First-principles data

## tetragonal MgPdPtGe2 (No. 119)
GGA-PBEsol results
E_f: -0.4 eV/atom

## tetragonal Hf4Pt4TlInSb2 (No. 82)
r2SCAN+rVV10 results
E_f: -1.0 eV/atom